a-GaZnO (Ga:Zn = 2:1), Ga atom (bonded to 5 O; to 4 O without the defect; 2.91 Å from the defect) at interstitial H (charge -1; as a hydroxyl; nearest metals Ga at 2.4 Å, Zn at 2.4 Å, Ga at 2.7 Å, Ga at 2.9 Å and Ga at 2.9 Å) by r2SCAN (remark: not checked against measurements; a learned potential made the glass; metals trap two of the electrons, and in HSE06 such forms are almost never as stable as charge +1; includes a lasting rearrangement of the glass; without the cell's charged background, about 0.2 eV higher per unit of positive charge; with the core hole its sign may differ) => Ga 1s BE shift (initial state only) vs. mean Ga BE of the defect-free film -0.37 eV, ΔE_B(Ga 1s, initial state) with respect to the same site in the defect-free cell -0.30 eV
uncovered TiN(100) compared with amorphous SiO2 having an OH density of 4.1 nm⁻², initial uptake of tricarbonyl(trimethylenemethane)ruthenium after the inhibitor thiophene (100 Pa; a full layer wherever it stays), precursor pressure of 10 Pa by transition-state theory on rev-vdW-DF2//r2SCAN+rVV10 (no better than guessing on published processes) (remark: this method missed its lab check on sticking probabilities; first steps on ideal surfaces, not a film's selectivity; one patch of a glass that a learned potential made; the limits are for a further step that takes 1 s or no time; the reference surface relaxed to a lower form; the slab has a lower form; this approach missed its lab check on selectivity) => lower limit of log10 of the uptake rate on TiN(100) over that on SiO2 at 150 °C 2.6, lower limit of log10 of the uptake rate on TiN(100) over that on SiO2 at 250 °C -0.4, lower limit of log10 of the uptake rate on TiN(100) over that on SiO2 at 350 °C -2.2, log10(r_TiN(100)/r_SiO2) upper bound (150 °C) 7.3, log10(r_TiN(100)/r_SiO2) upper bound (250 °C) 7.9, log10(r_TiN(100)/r_SiO2) upper bound (350 °C) 8.5